Simulation summary

hydroxylated monoclinic HfO2(001), with 7.6 bridging OH per nm², reaction O-H* + (O)2Zr(NMe2)2* → (O)3Zr(NMe2)* + HNMe2 (later ligand exchange; following O-H* + Zr(NMe2)4 → O-Zr(NMe2)3* + HNMe2 and then O-H* + O-Zr(NMe2)3* → (O)2Zr(NMe2)2* + HNMe2; the grafted Zr is bonded to three O of the surface), 1.06 nm² cell by rev-vdW-DF2//r²SCAN+rVV10 (remark: not checked against measurements; may be largely strain) -> reaction energy ΔE with the products at infinite separation 0.59 eV, ΔEr to the adsorbed state, before desorption -0.49 eV, ΔE for desorption of the volatile product 1.08 eV
YAG (Y₃Al₅O₁₂) [Ia3̄d], Pd substitutional on Al, Wyckoff 16a site, 6-fold coordinated by O, mean neighbour distance 1.92 Å by DFT-HSE06 -> full width at half maximum of the emission band at 300 K for hole capture at charge -1 0.75 eV
InP (F-43m) with N on 6.25% of the P sites (1.2×10²¹ cm⁻³), periodic array of neutral dopants, at the undoped r2SCAN+rVV10 lattice, no spin-orbit coupling by DFT-r2SCAN (remark: not checked against measurements) -> impurity scattering potential for electrons (rms matrix element times cell volume) at q = 1.07 Å⁻¹ and 0.81 eV from the conduction band edge 130 eV Å³
(101)-oriented α-cristobalite SiO₂ with a single-silanol surface concentration of 4.9 × 10¹⁴ cm⁻², adsorbed product of the step O-WF5* + AlMe3 → O-WMeF4* + AlMe2F (earlier: WF6 binds at O-H and loses F as HF), adsorbate coverage of 0.61 per nm² by r²SCAN on r²SCAN+rVV10 geometries (remark: the product may have lower forms) -> adsorbate-induced vacuum level shift relative to the adsorbate-free surface 0.13 eV
wurtzite GaN [P63mc], Nb on Ga's site, charge +1, spin 1/2, about C1 symmetry, nucleus: Ga with 4 N at 1.94 to 1.97 Å, 3.29 Å from the atom with the most spin by r²SCAN on HSE06 geometries (remark: the isotropic part lacks core polarization; in a test radical the isotropic part was over 25% off the all-electron value) -> ⁶⁹Ga isotropic hyperfine coupling 98.2 MHz, Ga-69 dipolar hyperfine constant A_dip (A∥ = A_iso + 2A_dip) 4.48 MHz
O-site N near the a-Al₂O₃/a-InGa₃Zn₂O₈ interface, a-Al₂O₃ side, 0.7 Å from interface 1, site with 3 Al nearest neighbors by HISS (remark: one site in one model; includes a wider rearrangement of the stack; not converged with the cell's size; the same calculation in HSE06 missed its lab check) -> U_eff = E(q+1) + E(q−1) − 2E(q) at q = +1 0.81 eV, U_eff = E(q+1) + E(q−1) − 2E(q) at q = 0 0.30 eV
Hf₀.₅Zr₀.₅O₂ in the antipolar Pbca structure, dual-substituted on the cation sublattice with 3.12% Al and 3.12% P, fully relaxed Hf₁₅Zr₁₅AlPO₆₄ supercell, one special quasi-random structure by r²SCAN+rVV10 -> V per cation 33.21 Å³
fluorinated (1̄11)-oriented slab of monoclinic HfO₂ with 18.3 × 10¹⁴ fluorine atoms per cm², reaction Hf(py)* + pyridine(g) → Hf(py)2* (py = pyridine) at a top Hf atom (originally bonded to 6 F; already out on the surface, 6.3 Å from its lattice site), on a reconstructed surface, cell area 1.31 nm² by r²SCAN+rVV10 (remark: not checked against measurements; crowded by its periodic images; the surface has many rebuilt forms, and lower ones may exist; the surface is metastable, as it has a lower form) -> energy of reaction for ligand uptake -1.80 eV
wet-etch step in which H₂O₂ cleaves the Al-N bond of AlF₂(H₂O)-NHAl(OH)₂(H₂O), a cluster representing AlN, in water without breaking its own O-O bond, microsolvated by 3 extra waters, 1 mol/L etchant, metal binds the entering ligand first by ωB97M-V/SMD//B3LYP-D4 (remark: this method missed its lab check; includes the metal's uptake of water; the metal may hold too few waters; forms with a further bridge, which can be much lower, were left out) -> electronic complexation energy (reactant complex minus separated reactants) -103.9 kJ/mol, electronic energy of TS1 (Al–O bond formation) relative to the isolated reactants -66.8 kJ/mol, INT electronic energy vs. separated reactants (non-water ligand added to metal, target bond unbroken) -87.5 kJ/mol, electronic energy of TS2 (Al-N bond cleavage and H transfer) relative to the separated reactants -20.0 kJ/mol, relative electronic energy of the product complex (separated reactants set to zero) -126.4 kJ/mol
alpha-Al₂O₃, Be substitutional on Al, total magnetic moment 3 μB for q = +2 and 2 μB for q = +1 by DFT-r2SCAN (remark: the spin is unsure; one charge would lose its carrier to a band; such energies were too low in their lab check) -> vertical emission energy for radiative electron capture at charge state +2 6.73 eV, vertical optical ionization energy, hole to the valence band, initial charge state +2 0.42 eV
InGaZnO₄ (amorphous, surface OH: 6.9 nm⁻²), band of the bend of OH bonded to Ga and In (the higher in wavenumber of 2 such; one mode per cell) at the reacting site before the step O-SiH2(NHtBu)* + H2O → O-SiH2(OH)* + tBuNH2 (earlier: SiH2(NHtBu)2 binds at O-H and loses NHtBu as tBuNH2), supercell cross-section 1.2 nm² by r²SCAN+rVV10 (remark: such values missed their lab check in r2SCAN+rVV10; one small patch, and a learned potential made the glass) -> harmonic frequency 1148 cm⁻¹, harmonic band position after H → D exchange 852 cm⁻¹
AlN(0001), with three F for every four top Al atoms, etch step *AlF + HF(g) → *AlF-F + H (on 1 N) (HF splitting its H-F bond), at a site with one Al that starts bonded to F at 1.67, N at 1.91, N at 1.93 and N at 1.93 Å, 1.00 nm² cell by r²SCAN+rVV10 (remark: one edge is a state of the slab's back; the polar slab has an unscreened field) -> calculated thin-slab bandgap (before the etch step, surface states included) 3.47 eV, calculated HOMO–LUMO gap of the thin slab with the reaction products adsorbed, including surface states 3.47 eV